Calculated properties

1. Sc$_3$CuAl$_2$ (P4/mmm, tetragonal), (101)-oriented surface, 15.3 Å thick: DFT-HSE06 calculated VBM–CBM gap 0.00 eV
2. Pt2Co2SiGe (P4mm): DFT (LDA) electronic density of states near the Fermi level (within about 0.4 eV) 0.903 states/eV per atom, highest spin moment of any atom 0.000 μB, spin polarisation near the Fermi level -16.03 %
3. Al2Ga2Se4TeS (P1): PBEsol+D3(BJ) (remark: doubtful: it includes the strain energy of another functional's geometry) mixing enthalpy with respect to Pmm2 Ga$_4$Se$_4$TeS and Pmm2 Al$_4$Se$_4$TeS 2.371 meV/atom
4. IrP$_2$ (P2$_1$/c, monoclinic), Sb on the P site (SbP) (site 2 of 2), 6.25% Sb-doped: DFT-r2SCAN unit cell dimension a 5.833 angstrom, lattice constant b 5.862 angstrom, unit-cell edge length c 5.923 angstrom, ⟨d$_{NN}$⟩ (dopant site, 4-fold coordination) 2.512 angstrom, volume change per atom 2.886 %
5. MgS (P63mc), As substituting for S (site 2 of 3), 1 in 24: r2SCAN+rVV10 total magnetic moment per cell 1 μB, highest spin moment of any atom 0.342 μB
6. CaNi$_3$Al$_2$ (P6/mmm, hexagonal), Zr on the Ca site (ZrCa), 1 out of 6: DFT-r2SCAN energy of substitution -0.23 eV
7. In$_2$Ga$_5$P$_3$Sb$_4$ (Cm, monoclinic), Te on the P site (TeP) (next to 4 In), 1 out of 9: OFR2 (remark: doubtful: it includes the strain energy of another functional's geometry) energy of substitution 0.51 eV
8. KMnCl$_3$ (P4/mbm, tetragonal): DFT-PBEsol (remark: not the ground state) bulk modulus B$_0$ 37 GPa